Calculated properties

V<sub>4</sub>Zn [I4/mmm]
functional: r2SCAN + spin-orbit coupling
magnetic anisotropy constant: 0.0015 MJ/m³
magnetic anisotropy energy: 0.0003 meV per magnetic atom

Ti<sub>6</sub>CuAl<sub>5</sub> [Cmmm]
functional: r2SCAN
Curie Weiss temperature: 235 K

V4SnC2S [P-6m2]
functional: r2SCAN + spin-orbit coupling
magnetic anisotropy constant: 0.036 MJ/m³
magnetic anisotropy energy: 0.011 meV per magnetic atom

AgNb4P2S20 [C2/c]
functional: HSE06
calculated band gap: 0.33 eV

Y<sub>4</sub>AsP<sub>2</sub> [Cmcm]
functional: r2SCAN
field gradient Vzz (As): 8.82 ×10²¹ V/m²
field gradient's asymmetry (As): 0.60
quadrupole coupling size (As): 66.3 MHz
highest NQR line (As): 35.1 MHz
field gradient Vzz (P): 0.49 ×10²¹ V/m²
field gradient's asymmetry (P): 0.60

MnN2S2 [P-1]
functional: r2SCAN+rVV10
Neel temperature: 48 K
mean field temperature: 165 K
Curie Weiss temperature: 91 K
magnon bandwidth: 47 meV
fastest magnon speed: 3.9 km/s

VKRb₂I₆ [R3̄]
functional: r2SCAN + spin-orbit coupling
orbital moments (spins along c, I): 0.007 μB
orbital moments (spins along a, I): 0.007 μB

6R-CaSi2 [R-3m]
functional: HSE06 + spin-orbit coupling
undoped Seebeck coefficient with scattering by density of states (300 K): -9 μV/K

BaTiV<sub>2</sub>O<sub>8</sub> [P-3m1], neutral O-site vacancy, 2d site at (1/3, 2/3, 0.03), O-rich limit
functional: r2SCAN
formation energy: 4.63 eV

SrZnPu<sub>2</sub>N<sub>4</sub> [Cmcm]
functional: r2SCAN
electrons per atom (filled shells, N 2p): 4.1
band centre from the valence band top (filled shells, N 2p): -2.80 eV

TlMnSbCl<sub>6</sub> [P312]
functional: r2SCAN + spin-orbit coupling
magnetic anisotropy constant: 0.0050 MJ/m³

VPd8 [I4/mmm]
functional: r2SCAN + spin-orbit coupling
orbital moments (spins along [0 0.40 1], V): 0.021 μB
orbital moments (spins along a, V): 0.028 μB

MnNi<sub>5</sub>S [P4/mmm]
functional: r2SCAN + spin-orbit coupling
magnetic anisotropy constant: -0.48 MJ/m³
magnetic anisotropy energy: -0.12 meV per magnetic atom

CaScZrPt<sub>2</sub> [I-4m2]
functional: r2SCAN
field gradient Vzz (Pt): -22.4 ×10²¹ V/m²
field gradient's asymmetry (Pt): 0.07

ZnTi(BO<sub>3</sub>)<sub>2</sub> [P2<sub>1</sub>/c], Ti-site Al, in the growth environment that most promotes this defect
functional: r2SCAN with HSE06 band edges
remark: further charges may be stable
formation energy with Fermi level at valence band top (charge 0): 1.38 eV

NbO<sub>2</sub> [P2<sub>1</sub>/c], O-site Cl, crystallographic site 4e at (0.4, 0.2, 0.61), synthesis conditions most favoring the defect
functional: r2SCAN with HSE06 band edges
formation energy with Fermi level in mid gap: 1.72 eV

Bi2O2(SeO4) [Ccce], V on Bi's site, in equilibrium with the phases into which the crystal would decompose
functional: r2SCAN with HSE06 band edges
formation energy with Fermi level at valence band top (charge +2): -0.80 eV
formation energy with Fermi level at valence band top (charge 0): 1.64 eV
formation energy with Fermi level at valence band top (charge -1): 4.29 eV
formation energy with Fermi level at valence band top (charge -2): 5.84 eV

Lu<sub>2</sub>Au [Pnma], gold-197 Mössbauer spectra
functional: r2SCAN
quadrupole splitting (Au): 2.47 mm/s
field gradient Vzz (Au): 20.8 ×10²¹ V/m²
field gradient's asymmetry (Au): 0.88

Ca<sub>4</sub>TaN<sub>4</sub> [P-1]
functional: HSE06
calculated band gap: 0.96 eV

BaHfAu2Ga2 [P-6m2], 197Au Mössbauer spectrum
functional: r2SCAN
quadrupole splitting (Au): 3.72 mm/s
field gradient Vzz (Au): 35.0 ×10²¹ V/m²
field gradient's asymmetry (Au): 0.00

strontianite (SrCO3) [Pnma], F on O's site, site 4c at 0.1 0.25 0.59
functional: r2SCAN with HSE06 band edges
remark: further charges may be stable
transition level above valence band (+1/-1): 3.48 eV
transition level below conduction band (+1/-1): 2.97 eV

La<sub>6</sub>GeN<sub>4</sub> [Cmcm]
functional: r2SCAN
nearest neighbours (La–N): 2.52 Å
nearest neighbours (La–Ge): 3.05 Å

La<sub>2</sub>NiIr<sub>3</sub> [R-3m], iridium-193 Mössbauer spectra
functional: r2SCAN
quadrupole splitting (Ir): -4.47 mm/s
field gradient Vzz (Ir): -28.1 ×10²¹ V/m²
field gradient's asymmetry (Ir): 0.44

YAB (YAl3(BO3)4) [R32], Si on Al's site, in the growth that favours it most
functional: r2SCAN with HSE06 band edges
formation energy with Fermi level in mid gap: 0.55 eV

Ca<sub>2</sub>RuAuN [P4/mmm]
functional: r2SCAN
field gradient Vzz (Au): 12.1 ×10²¹ V/m²
field gradient's asymmetry (Au): 0.00
quadrupole coupling size (Au): 160 MHz
highest NQR line (Au): 80.2 MHz

MnC₂O₄·2H₂O [C2/c]
functional: r2SCAN + spin-orbit coupling
magnetic anisotropy energy: 0.017 meV per magnetic atom

LaAu<sub>2</sub>Ge<sub>2</sub> [I4/mmm]
functional: r2SCAN
quadrupole coupling size (Au): 129 MHz
highest NQR line (Au): 64.7 MHz

CuNb<sub>13</sub>O<sub>33</sub> [C2/m], O-site Cl, 4i site, fractional coordinates 0.2, 0, 0.53, growth regime where this defect forms most readily
functional: r2SCAN with HSE06 band edges
remark: further charges may be stable; By its imaginary polar vibration the perfect crystal would distort at 0 K, and these numbers are for the undistorted form
formation energy with Fermi level in mid gap: 1.53 eV

LaMnFeSi<sub>2</sub> [I-4m2]
functional: r2SCAN + spin-orbit coupling
orbital moments (spins along [1 0 −0.34], Mn): 0.017 μB
orbital moments (spins along [1 0 −0.34], Fe): 0.072 μB
orbital moments (spins along b, Mn): 0.011 μB
orbital moments (spins along b, Fe): 0.062 μB

rhombohedral LaAlO3 [R-3c], N on O's site next to a vacancy of O
functional: HSE06
remark: N_O–v_O(+6) may not be converged
binding energy (positive if they attract) (Fermi level at the valence band's top): -0.49 eV

FeTlFr₂O₄ [I4̄]
functional: r2SCAN + spin-orbit coupling
orbital moments (spins along c, Fe): 0.010 μB
orbital moments (spins along a, Fe): 0.013 μB

MgZn<sub>4</sub>S<sub>5</sub> [P3m1], n-type conduction
functional: HSE06 + spin-orbit coupling
Seebeck coefficient at 300 K (doping 1e+18 per cm³): -294 μV/K
Seebeck coefficient at 300 K (doping 1e+19 per cm³): -118 μV/K
Seebeck coefficient at 300 K (doping 1e+20 per cm³): -35 μV/K